Simulation summary

RPBE//r2SCAN+rVV10 gives the etch step *OH + *OH → *O + H2O(g) (H2O forming from OH and a neighbouring OH; once the site has reacted with 2 HF) on m-ZrO₂(1̄11), clean surface (surface area of 1.33 nm² per cell) (remark: not checked against measurements; a better way to the gas may need less) a desorption energy (E_des) of the gas-phase product of 0.92 eV.
r2SCAN+rVV10 gives the etch step *La + *OH + HF(g) → *La-F + H2O(g) (HF turning OH into H2O) on hydroxylated hexagonal La2O3(0001), with 10.0 OH per nm² (1.20 nm² cell) (remark: not checked against measurements; a better way to the gas may need less; the surface has many forms, and lower ones may exist; the surface is metastable, as it has a lower form) a desorption energy of the gas-phase product of 0.69 eV.
rev-vdW-DF2//r2SCAN+rVV10 predicts that the etch step (*O)3SiCl + HF(g) + H2O(g) → (*O)2SiClF + *OH + H2O(g) (HF breaking the Si-O back bond, with H2O as the proton's relay) on α-cristobalite SiO₂(101) surface with a coverage of 4.9 Cl/nm² (simulation cell of 1.63 nm²) (remark: not checked against measurements; a better way to the gas may need less; the product is barely a minimum) has a desorption energy of the gas-phase product of 0.33 eV.